## cubic GePtRh (space group F-43m)
optB86b-vdW results
density of states within about 0.4 eV of the Fermi level: 0.391 states/eV per atom

## monoclinic C<sub>4</sub>HfW<sub>3</sub> (space group C2/m), (010) surface, film 7.8 angstroms in thickness
r2SCAN+SOC results
density of states within about 0.2 eV of the Fermi level: 0.437 states/eV per atom

## tetragonal PSZr (space group P4/nmm), (100) surface, film 3.6 angstroms in thickness
mBEEF results
density of states within about 0.2 eV of the Fermi level: 0.780 states/eV per atom

## tetragonal Co<sub>4</sub>Ni<sub>5</sub> (space group I4/mmm), (100) surface, film 3.7 angstroms in thickness
DFT-LDA results
work function: 4.53 eV